Computed values

PET-OMat-S (machine-learned potential) predicts that ZrPt4Au4 (#139) ([100]–[001] shear strain: +1.5%) has an energy relative to the unstrained structure of 0.686 meV atom⁻¹ and a shearing stress of 0.872 GPa.
HSE predicts that BiO2 (C2/c) (-3% biaxial strain in the (100) plane) (remark: doubtful: two programs disagree under PBEsol) has an energy relative to the unstrained structure of 14.82 meV atom⁻¹.
vdW-DF3-opt2 gives Sr3Hg2P4 (C2/m) (+3% biaxial strain in the (010) plane) an energy relative to the unstrained structure of 12.70 meV atom⁻¹ and a mean in-plane stress σ∥ (positive = tensile) of 2.733 GPa.
MACE-MPA-0 (machine-learned potential) gives MnAl (#123) ([001] axis strained uniaxially by -2.25%) an energy relative to the unstrained structure of 2.159 meV atom⁻¹ and a uniaxial stress σ (positive in tension) of -2.154 GPa.